When half-Heusler TiNiGe (+2.4% strain applied along the [111] axis) is calculated with DFT-r2SCAN, the harmonic average of the effective mass of holes over crystal directions is 0.791 m_e, the strain energy E_s is 6.539 meV/atom and the uniaxial tensile stress (negative in compression) is 5.848 GPa.

We ran DFT-PBEsol on Cs2UO2Cl4 (C2/m, No. 12) (+2.25% biaxial strain parallel to (001)) (remark: doubtful) and found that its harmonic average of the effective mass of holes over crystal directions is 7.243 m_e.

When C2Cl4N3P (Cmcm, No. 63) (-1% strain applied along the [001] axis) is calculated with rVV10, the harmonic average of the effective mass of holes over crystal directions is 1.696 m_e, the strain energy E_s is 0.237 meV/atom and the uniaxial tensile stress (negative in compression) is -0.413 GPa.

When BeP2 (P2_1/c, No. 14) (5 GPa) is calculated with DFT-PBEsol, the harmonic average of the effective mass of holes over crystal directions is 0.393 m_e.

When Au2CdSiS2Se2 (C2, No. 5) is calculated with DFT (LDA), the harmonic average of the effective mass of holes over crystal directions is 0.604 m_e.

We ran DFT-PBEsol on IrAsTe (Pca2_1, No. 29) (-2.25% strain applied along the [010] axis) and found that its harmonic average of the effective mass of holes over crystal directions is 0.328 m_e, its median of the energy distribution of optical transitions is 3.399 eV, its strain energy E_s is 9.387 meV/atom and its uniaxial tensile stress (negative in compression) is -6.868 GPa.

We ran r2SCAN+D3(BJ) on C8H18N2Te4 (C2/m) (-0.75% biaxial strain in the (100) plane) and found that its harmonic average of the effective mass of holes over crystal directions is 1.068 m_e.

We ran DFT-PBEsol on wurtzite-stannite MgCu2SiS4 and found that its harmonic average of the effective mass of holes over crystal directions is 0.746 m_e.

When GaBr2I (C2/m, No. 12) (4 GPa) is calculated with optB88-vdW, the harmonic average of the effective mass of holes over crystal directions is 1.210 m_e.

When post-perovskite MgGeO3 (+0.5% biaxial strain parallel to (001)) is calculated with DFT-PBEsol (remark: doubtful), the harmonic average of the effective mass of holes over crystal directions is 1.683 m_e.

When As2S2Se (R3m, No. 160) (+0.5% biaxial strain parallel to (0001)) is calculated with rev-vdW-DF2 (remark: doubtful), the harmonic average of the effective mass of holes over crystal directions is 0.534 m_e.

When PbCd3S4 (Cm, No. 8) is calculated with PBEsol+D3(BJ), the harmonic average of the effective mass of holes over crystal directions is 1.017 m_e.